Computed values

## amorphous InGaZnO4, O atom (bonded to 3 In and 1 Ga; 3.01 Å from the defect) at an O vacancy (charge 0; the missing O was bonded to 2 Ga and 1 Zn; nearest metals Ga at 2.3 Å, Zn at 2.7 Å, Ga at 3.1 Å, Ga at 3.2 Å and Zn at 3.5 Å)
r²SCAN results
remark: such values missed their lab check; a learned potential made the glass; includes a lasting rearrangement of the glass
¹⁷O quadrupole coupling C_Q (eQV_zz/h): 2.45 MHz
EFG asymmetry parameter η: 0.54

## clean Cu(111), reaction [C2H5O]* + Hf(OtBu)4 → OtBu* + [C2H5O]Hf(OtBu)3 (Hf(OtBu)4 = tetrakis(tert-butoxo)hafnium) at a full inhibitor layer of ethanol (bound by EtOH → C2H5O* + ½ H2; 4.7 per nm²), at a gas pressure of 10 Pa, in a 1.48 nm² simulation cell
transition-state theory on rev-vdW-DF2//r2SCAN+rVV10 results
remark: not checked against measurements; a surface atom is drawn up, over an unknown barrier; no saddle was found; the products lie above the transition state; with estimated vibrations
log10 of the net rate per site in s⁻¹ at 150 °C, ignoring competing reactions: -12.5
log10 of the net rate per site in s⁻¹ at 250 °C, ignoring competing reactions: -9.8
log10 of the net rate per site in s⁻¹ at 350 °C, ignoring competing reactions: -8.0

## antipolar orthorhombic Pbca Hf0.75Zr0.25O2 with 4.69% uncompensated O vacancies on the O sites, 0 GPa, Hf24Zr8O61 quasirandom supercell, single configuration
r2SCAN+rVV10 results
ECN(Hf): 6.7
mean bond length at Hf sites: 2.132 Å
ECN(Zr): 5.9
mean bond length at Zr sites: 2.140 Å
ECN(O): 3.4
mean bond length at O sites: 2.132 Å

## free-standing cubic (P-43m) ZrO2(111) slab with 5 cation layers, at -6% biaxial strain, bare, held to its symmetry
LDA on r2SCAN+rVV10 geometries results
remark: not checked against measurements; keeps its phase only while its symmetry is held
vacuum level offset ΔE_vac (positive polar face minus negative polar face): -0.16 eV